Na2LuMoO4(PO4) in Ibca, Mg on Lu's site by HSE06 (remark: further charges may be stable) → transition level above valence band (0/-1) 1.05 eV, transition level below conduction band (0/-1) 4.66 eV
magnesium orthotellurate in R3, point defect Te<sub>i</sub> by r2SCAN with HSE06 band edges (remark: further charges may be stable) → transition level above valence band (+4/+3) 2.41 eV, transition level below conduction band (+4/+3) 2.63 eV, transition level above valence band (+3/+2) 3.48 eV, transition level below conduction band (+3/+2) 1.56 eV
holmium aluminium borate in R32, point defect B<sub>Al</sub> by r2SCAN with HSE06 band edges (remark: further charges may be stable; 4f levels left out) → transition level above valence band (0/-2) 6.01 eV, transition level below conduction band (0/-2) 1.52 eV
Ca<sub>2</sub>Se<sub>3</sub>O<sub>8</sub> in P-1, point defect F<sub>O</sub>, site 2i at 0.25 0.07 0.96 by HSE06 → transition level above valence band (+1/0) 2.67 eV, transition level below conduction band (+1/0) 2.26 eV, transition level above valence band (0/-1) 2.83 eV, transition level below conduction band (0/-1) 2.09 eV
CdBiS<sub>2</sub>Br in C2/m, point defect O<sub>Br</sub> by r2SCAN with HSE06 band edges → transition level above valence band (+1/-1) 0.94 eV, transition level below conduction band (+1/-1) 1.64 eV
SnMgCu<sub>2</sub>Te<sub>4</sub> in I-42m, point defect Sn<sub>Mg</sub> by r2SCAN+rVV10 with HSE06 band edges (remark: further charges may be stable) → transition level above valence band (+2/+1) 0.28 eV, transition level below conduction band (+2/+1) 0.65 eV, transition level above valence band (+1/0) 0.56 eV, transition level below conduction band (+1/0) 0.38 eV
2H-tungsten disulphide in P6<sub>3</sub>/mmc, point defect Cl<sub>S</sub> by HSE06 → transition level above valence band (+1/0) 1.11 eV, transition level below conduction band (+1/0) 0.48 eV
BaMg<sub>3</sub>C<sub>4</sub>O<sub>12</sub> in R32, point defect v<sub>Ba</sub> by r2SCAN with HSE06 band edges (remark: further charges may be stable) → transition level above valence band (-1/-2) 2.06 eV, transition level below conduction band (-1/-2) 4.75 eV
Ag2InGaO4 in P-3m1, O vacancy, site 2d at 1/3 2/3 0.42 by HSE06 (remark: further charges may be stable) → transition level above valence band (+2/+1) 0.84 eV, transition level below conduction band (+2/+1) 0.91 eV, transition level above valence band (+1/0) 1.34 eV, transition level below conduction band (+1/0) 0.41 eV
GaCd<sub>2</sub>AgSe<sub>4</sub> in I-42m, point defect Co<sub>Ga</sub> by HSE06 → transition level above valence band (0/-1) 0.11 eV, transition level below conduction band (0/-1) 1.33 eV
α-AlF3 in R-3c, Si on Al's site by r2SCAN with HSE06 band edges → transition level above valence band (+1/-1) 8.79 eV, transition level below conduction band (+1/-1) 1.72 eV
γ-Sr<sub>2</sub>GeSe<sub>4</sub>, point defect v<sub>Sr</sub>, site 4b at 0.25 0.19 0.45 by r2SCAN+rVV10 with HSE06 band edges (remark: further charges may be stable) → transition level above valence band (+2/0) 0.54 eV, transition level below conduction band (+2/0) 2.16 eV, transition level above valence band (-1/-2) 0.99 eV, transition level below conduction band (-1/-2) 1.71 eV